Simulation summary

r2SCAN+rVV10 gives an arsenic atom occupying an oxygen lattice site (As_{O}) in NiAs-type BaO (P6₃/mmc) (1 in 24) a total spin magnetic moment of the cell of 1 μ_B and a maximum local spin moment of 0.578 μ_B.
r2SCAN+D3(BJ) predicts that the neutral hafnium vacancy (V_{Hf}) in rhombohedral HfSeH₂ (R3m) (32-atom cell) (remark: doubtful) has a total spin magnetic moment of the cell of 0.444 μ_B and a maximum local spin moment of 0.140 μ_B.
LAK predicts that a manganese atom occupying a silicon lattice site (Mn_{Si}) (site 2 of 2) in 4H-SiC (1 in 16) has a total spin magnetic moment of the cell of 3 μ_B and a maximum local spin moment of 3.124 μ_B.
AM05 gives a neutral carbon antisite on the nitrogen site (C_{N}) in tetragonal Al₄CN₂O (I-42m) (40-atom cell) a total spin magnetic moment of the cell of 0.998 μ_B and a maximum local spin moment of 0.206 μ_B.
r²SCAN gives the neutral rubidium vacancy (V_{Rb}) in monoclinic OsRb₂O₂F₄ (C2/m) (36-atom cell) (remark: doubtful) a total spin magnetic moment of the cell of 0.272 μ_B and a maximum local spin moment of 0.156 μ_B.
SCAN+rVV10 predicts that a copper atom occupying a zinc lattice site (Cu_{Zn}) in tetragonal Zn₂HgMgSe₄ (I-42m) (1 in 8) (remark: doubtful) has a total spin magnetic moment of the cell of 0.390 μ_B and a maximum local spin moment of 0.141 μ_B.
PBEsol predicts that an antimony atom occupying a tellurium lattice site (Sb_{Te}) (next to 3 Ge and 2 La) in monoclinic AgLaGeTe₃ (P2₁/m) (1 in 12) (remark: doubtful) has a total spin magnetic moment of the cell of 0.473 μ_B and a maximum local spin moment of 0.088 μ_B.
PBEsol gives a neutral tellurium antisite on the zinc site (Te_{Zn}) (next to 2 S and 2 Se) in orthorhombic Zn₄SSe₂Te (Amm2) (32-atom cell) (remark: doubtful: the moment doesn't fit the electron count, so bands are partly filled on this k-mesh) a total spin magnetic moment of the cell of 0.666 μ_B and a maximum local spin moment of 0.204 μ_B.
r²SCAN predicts that a phosphorus atom occupying a selenium lattice site (P_{Se}) (3-fold site) in gamma-Sr₂GeSe₄ (1 in 16) has a total spin magnetic moment of the cell of 1 μ_B and a maximum local spin moment of 0.420 μ_B.
r²SCAN gives a bismuth atom occupying a selenium lattice site (Bi_{Se}) (site 1 of 5) in monoclinic Cd₃Mg₂Se₅ (Cm) (1 in 15) a total spin magnetic moment of the cell of 1 μ_B and a maximum local spin moment of 0.290 μ_B.
PBEsol predicts that a neutral Mn vacancy in Mn3WO6 (R-3) (40-atom cell) (remark: not the ground state) has a total spin magnetic moment of the cell of 53 μ_B and a maximum local spin moment of 4.113 μ_B.
r2SCAN+D3(BJ)-ATM predicts that a carbon atom occupying a nitrogen lattice site (C_{N}) (next to 1 In, 3 Sc and 2 Y) in orthorhombic In₃Sc₃Y₂N₈ (Cmm2) (1 in 16) has a total spin magnetic moment of the cell of 1 μ_B and a maximum local spin moment of 0.543 μ_B.
PBEsol gives a neutral Sn vacancy in anatase-type SnO2 (I41/amd) (30-atom cell) a total spin magnetic moment of the cell of 3.999 μ_B and a maximum local spin moment of 0.480 μ_B.
r²SCAN predicts that the neutral sodium vacancy (V_{Na}) in monoclinic NaC₂O₂ (P2₁/c) (40-atom cell) has a total spin magnetic moment of the cell of 1 μ_B and a maximum local spin moment of 0.061 μ_B.
r²SCAN predicts that Sb substituting for Te (next to 2 Cd and 2 Zn) in CdZn3Se2Te2 (Amm2) (1 in 8) has a total spin magnetic moment of the cell of 1 μ_B and a maximum local spin moment of 0.245 μ_B.
r²SCAN predicts that a gold atom occupying a zinc lattice site (Au_{Zn}) in tetragonal ZnMgSi₂P₄ (I-4) (1 in 5) has a total spin magnetic moment of the cell of 1 μ_B and a maximum local spin moment of 0.162 μ_B.
GAM gives a cobalt atom occupying a tin lattice site (Co_{Sn}) in orthorhombic SnCd₂O₄ (Pbam) (1 in 4) a total spin magnetic moment of the cell of 0.999 μ_B and a maximum local spin moment of 0.851 μ_B.
PBEsol predicts that neutral carbon in an interstitial position (Cᵢ) in cubic Ni₇Si (Fm-3m) (32-atom cell) (remark: doubtful) has a total spin magnetic moment of the cell of 6.41 μ_B.
PBEsol predicts that the neutral strontium vacancy (V_{Sr}) in monoclinic PtHfSr₂O₆ (C2/m) (30-atom cell) (remark: doubtful: the moment doesn't fit the electron count, so bands are partly filled on this k-mesh) has a total spin magnetic moment of the cell of 0.939 μ_B and a maximum local spin moment of 0.144 μ_B.
PBEsol gives a nitrogen atom occupying an oxygen lattice site (N_{O}) (site 3 of 4) in monoclinic ZrSrGe₂O₇ (C2) (1 in 21) a total spin magnetic moment of the cell of 1 μ_B and a maximum local spin moment of 0.614 μ_B.
LDA predicts that Mn substituting for Zn in Cd3ZnS3Te (Cm) (1 in 4) has a total spin magnetic moment of the cell of 5 μ_B and a maximum local spin moment of 4.348 μ_B.
EV93 gives an oxygen atom occupying a nitrogen lattice site (O_{N}) (site 7 of 7) in rhombohedral AlGa₃B₃N₇ (R3m) (14.3% O) a total spin magnetic moment of the cell of 1 μ_B and a maximum local spin moment of 0.138 μ_B.
HISS gives neutral lithium in an interstitial position (Liᵢ) in trigonal CuSrTeO₆ (P312) (27-atom cell) a total spin magnetic moment of the cell of 4 μ_B.
r2SCAN+D3(BJ) predicts that a neutral zinc antisite on the tin site (Zn_{Sn}) in monoclinic SnZnCu₂O₄ (C2/m) (32-atom cell) has a total spin magnetic moment of the cell of 2 μ_B and a maximum local spin moment of 0.227 μ_B.